Calculated properties

r2SCAN predicts that ordered W0.75Mo0.25O3 (space group I4mm) (P = 3 GPa) (remark: doubtful) has an average electron effective mass of 0.26 mₑ.
PBEsol predicts that ZnSiO3 (space group C2/m) (-1.5% uniaxial strain along [010]) has an average electron effective mass of 0.34 mₑ.
rev-vdW-DF2 gives rhombohedral Br3Cr (-1.5% biaxial strain in (0001), no Poisson relaxation) an average electron effective mass of 1.57 mₑ.
PW91 predicts that a freestanding sheet of CdO4Sn3 (uniaxial strain of +2% in the sheet plane, transverse to the shortest primitive vector) (remark: doubtful) has an average electron effective mass of 2.25 mₑ.